Calculated properties

crystal; symmetry; case; functional; remark; result
baddeleyite-type HfO2; -; interstitial Co (Co_i) diffusion, path: the lowest for long-range travel within one plane, charge 0; GGA-PBEsol; "a rival form or path lies close; the supercell may bias an open shell's anisotropy; not checked against measurements"; "slope of migration energy vs. tensile biaxial strain in the (001) plane -106 meV/%; slope of the hopping barrier versus tensile strain for uniaxial loading along [100] -34 meV/%"
4H-SiC; -; interstitial Ta (Ta_i) diffusion, path: the lowest for long-range travel within one plane, charge 0; HSE; "a rival form or path lies close; the supercell may bias an open shell's anisotropy; not checked against measurements"; "slope of migration energy vs. tensile biaxial strain in the (001) plane -111 meV/%; minimum strain derivative of the migration barrier over orientations, uniaxial stress along [100] (tensile strain positive) -81 meV/%; upper limit over orientations of the slope of hopping barrier versus tensile strain, uniaxial loading along [100] -18 meV/%"
hexagonal GaN; -; interstitial Mn (Mn_i) diffusion, path: the lowest for long-range travel within one plane, charge +2; HSE; "a rival form or path lies close; the supercell may bias an open shell's anisotropy; not checked against measurements"; "slope of migration energy vs. tensile biaxial strain in the (001) plane 77 meV/%; minimum strain derivative of the migration barrier over orientations, uniaxial stress along [100] (tensile strain positive) 24 meV/%; upper limit over orientations of the slope of hopping barrier versus tensile strain, uniaxial loading along [100] 30 meV/%"
ordered Hf0.5Zr0.5O2; Pc, monoclinic; interstitial Mn (Mn_i) diffusion, an ordered alloy, path: the lowest for long-range travel along one line, charge +3; r²SCAN; "a rival form or path lies close; the supercell may bias an open shell's anisotropy; not checked against measurements"; "slope of migration energy vs. tensile biaxial strain in the (001) plane -64 meV/%; slope of the hopping barrier versus tensile strain for uniaxial loading along [100] -62 meV/%"
beta-Si3N4; P63/m; Zr migration by the interstitial mechanism, path: the lowest for long-range travel along one line, charge +2; GGA-PBEsol; "the supercell may bias an open shell's anisotropy; not checked against measurements"; "slope of migration energy vs. tensile biaxial strain in the (001) plane -38 meV/%; minimum strain derivative of the migration barrier over orientations, uniaxial stress along [100] (tensile strain positive) -68 meV/%; upper limit over orientations of the slope of hopping barrier versus tensile strain, uniaxial loading along [100] 32 meV/%"
2H-AlN; -; interstitial Mo (Mo_i) diffusion, path: the lowest for long-range travel within one plane, charge +2; GGA-PBEsol; "the supercell may bias an open shell's anisotropy; not checked against measurements"; "slope of migration energy vs. tensile biaxial strain in the (001) plane 83 meV/%; minimum strain derivative of the migration barrier over orientations, uniaxial stress along [100] (tensile strain positive) -23 meV/%; upper limit over orientations of the slope of hopping barrier versus tensile strain, uniaxial loading along [100] 57 meV/%"
bixbyite In2O3; -; interstitial Co (Co_i) diffusion, path: the lowest for long-range travel, charge +2; GGA-PBEsol; "a rival form or path lies close; the supercell may bias an open shell's anisotropy; not checked against measurements"; "biaxial strain sensitivity of the activation energy for migration, (001) plane, tension positive, signed minimum over orientations -92 meV/%; highest slope of migration energy vs. tensile biaxial strain in the (001) plane among hop orientations -11 meV/%; minimum strain derivative of the migration barrier over orientations, uniaxial stress along [110] (tensile strain positive) -60 meV/%; upper limit over orientations of the slope of hopping barrier versus tensile strain, uniaxial loading along [110] 52 meV/%"
sinoite (Si2N2O); -; interstitial Ru (Ru_i) diffusion, path: the lowest for long-range travel along one line, charge +1; GGA-PBEsol; "a rival form or path lies close; the supercell may bias an open shell's anisotropy; not checked against measurements"; "slope of migration energy vs. tensile biaxial strain in the (001) plane -112 meV/%; slope of the hopping barrier versus tensile strain for uniaxial loading along [100] -7 meV/%"
beta-Ga2O3; C2/m; Fe migration by the interstitial mechanism, path: the lowest for long-range travel along one line, charge +2; HSE; "a rival form or path lies close; the supercell may bias an open shell's anisotropy; not checked against measurements"; "slope of migration energy vs. tensile biaxial strain in the (001) plane -22 meV/%; slope of the hopping barrier versus tensile strain for uniaxial loading along [100] -76 meV/%"
wurtzite ZnO; P63mc, hexagonal; interstitial Cr (Cr_i) diffusion, path: the lowest for long-range travel within one plane, charge +3; r²SCAN; "the supercell may bias an open shell's anisotropy; not checked against measurements"; "slope of migration energy vs. tensile biaxial strain in the (001) plane -16 meV/%; minimum strain derivative of the migration barrier over orientations, uniaxial stress along [100] (tensile strain positive) -39 meV/%; upper limit over orientations of the slope of hopping barrier versus tensile strain, uniaxial loading along [100] 19 meV/%"